Simulation summary

crystal & space group & case & functional & remark & result \\
\hline
Y3MgC & Pm-3m & - & r²SCAN & - & a 4.993 Å; density ρ 4.041 g/cm3; average nearest-neighbor distance ⟨d_NN⟩ 2.704 Å; Mg–neighbour distance averaged over the 12 closest atoms 3.531 Å \\
WLaN2 & P4/mmm & - & HSE06 & - & formation enthalpy -1.03 eV atom⁻¹ \\
AlVO4 & Fd-3m & - & r²SCAN & - & formation enthalpy -2.74 eV atom⁻¹ \\
Pb3Sn3SeSTe4 & P1 & 2 + 2 superlattice & r²SCAN & - & volume 32.1 Å^3/atom \\
ordered In2Te0.5S0.5 & C2/m & 2 + 2 superlattice & PBEsol & - & Te–neighbour distance averaged over the 6 closest atoms 3.073 Å; S–neighbour distance averaged over the 6 closest atoms 2.849 Å \\
MnW2Ti & P4/nmm & - & LDA & doubtful: it includes the strain energy of another functional's geometry & formation enthalpy -0.12 eV atom⁻¹ \\
RbInAsH & P63mc & - & HSE06 & - & computed bandgap 1.43 eV \\
CuAgRbCsTe2 & P3m1 & 1 + 1 superlattice & r²SCAN & - & harmonic mean of the directional hole effective masses 0.197 mₑ \\
SnHgSr2 & P4/mmm & - & PBEsol & - & density of states within about 0.4 eV of the Fermi energy 0.480 states/eV per atom \\
ZrCa2SiO6 & P4/mmm & 1 + 1 superlattice & HSE06 & - & volume 11.7 Å^3/atom \\
NaCuMnTeSe & P3m1 & 2 + 2 superlattice & PBEsol & - & volume 22.4 Å^3/atom \\
TaHfCrC3 & Imm2 & - & PBEsol & - & net spin moment 0.32 μ_B/atom \\
Ni2CoFeZr2Hf2 & Amm2 & 1 + 1 superlattice & optB86b-vdW & - & density of states within about 0.4 eV of the Fermi energy 0.861 states/eV per atom \\
indium vanadate (InVO4) & Cmcm & - & PBEsol & - & formation enthalpy -2.12 eV atom⁻¹ \\
PtNiGe4 & P2/m & 1 + 1 superlattice & SG4 & - & density of states within about 0.4 eV of the Fermi energy 0.371 states/eV per atom \\
Zn2Ru2Y4BC & P4/mmm & 1 + 1 superlattice & HSE06 & - & computed bandgap 0.00 eV \\
PtMoSi & Pnma & - & PET-MAD-S 1.6 (machine-learned potential) & - & isotropic shear modulus μ (Hill approximation) 84.27 GPa; modulus of elasticity (Hill average) 226.1 GPa; maximum phonon frequency at Γ (simulation cell) 461.3 cm-1; Hill-averaged Poisson ratio 0.342; aggregate compressional wave velocity V_P 5.324 km s⁻¹; transverse wave speed c_T in a polycrystalline solid 2.612 km s⁻¹ \\
SnCuNi2 & Amm2 & - & r²SCAN & doubtful: it includes the strain energy of another functional's geometry & formation enthalpy -0.08 eV atom⁻¹ \\
Mn2Mo2VTaGe2 & P-4m2 & 1 + 1 superlattice & TM & doubtful & net spin moment 0.48 μ_B/atom \\
ordered NaCuBr0.5Cl0.5I & P3m1 & 2 + 2 superlattice & r²SCAN & - & m_e* 0.29 mₑ \\
GaAuCu2Se2S2 & Fmm2 & 1 + 1 superlattice & TASK & - & density of states within about 0.4 eV of the Fermi energy 0.564 states/eV per atom \\
chromium sulfide chloride (CrSCl) & - & isolated sheet & LDA & - & net spin moment 1.00 μ_B/atom \\
gadolinium indate (GdInO3) & P-3m1 & 2 + 2 superlattice & PBEsol & - & density ρ 8.155 g/cm3; average nearest-neighbor distance ⟨d_NN⟩ 2.239 Å; a 3.605 Å; unit-cell parameter c 11.58 Å; Gd–neighbour distance averaged over the 7 closest atoms 2.360 Å; In–neighbour distance averaged over the 7 closest atoms 2.329 Å \\
ZrTa2N & P4/nmm & - & r²SCAN & doubtful: two programs disagree under PBEsol & k at 589 nm 3.008 \\